formula	symmetry	case	functional	result
InAs	F-43m	in tension along [221], other stresses relaxed	r2SCAN meta-GGA	minimum phonon frequency over q-points commensurate with a small supercell at a tensile strain of 17.5% (excluding acoustic modes at Γ, imaginary given as negative) 0.83 THz
AlP	No. 216	in shear on (111) along [11-2], other stresses relaxed	r2SCAN meta-GGA	min. phonon freq. (35% shear strain, small-supercell q-points, excl. Γ acoustic modes, imaginary if < 0) 3.25 THz
IrO<sub>2</sub>	No. 136	rutile-type structure, in shear on (110) along [001], other stresses relaxed	r2SCAN meta-GGA	min. phonon freq. (21% shear strain, small-supercell q-points, excl. Γ acoustic modes, imaginary if < 0) 2.66 THz; min. phonon freq. (28% shear strain, small-supercell q-points, excl. Γ acoustic modes, imaginary if < 0) 2.51 THz
BAs	No. 216	in uniaxial strain normal to (100), lateral lattice held	r2SCAN meta-GGA	minimum phonon frequency over q-points commensurate with a small supercell at a tensile strain of 27% (excluding acoustic modes at Γ, imaginary given as negative) 3.60 THz